formula; space group; system; functional; result; lab value
Bi2S3; R-3m; -; PBE+D3(BJ); calculated min. direct gap 0.567 eV; Bi2S3 (Pnma): smallest direct gap 1.7 eV (electrodeposited film)
PbZn3Se2Te2; Cm; +1.2% biaxial strain in the (010) plane; PBE+D3; calculated band gap 1.0 eV; -
ordered Ge₀.₅Si₀.₅O₂; Pmn2₁, No. 31; +4.5% shear strain between [001] and [100]; r2SCAN; electron effective mass 0.40 mₑ; -
Ni₅S₈; C2/m, No. 12; +2% biaxial strain in the (001) plane, other dimensions held; PBEsol; near-Fermi-level density of states (DOS, window half-width ≈ 0.4 eV) 0.585 states/eV per atom; -